| Compound | Symmetry | Case | Theory | Calculated band gap [eV] | experimental value |
|---|---|---|---|---|---|
| B2 TiCo | Pm-3m | +2.25% shear strain between [001] and [110] | r2SCAN+rVV10 | 0.00 | unstrained TiCo (Pm-3m): band gap = 0 eV (a metal, no gap) |
| O8 Sn2 Ti1 V1 | Immm | - | r2SCAN+D3(BJ)-ATM | 0.86 | - |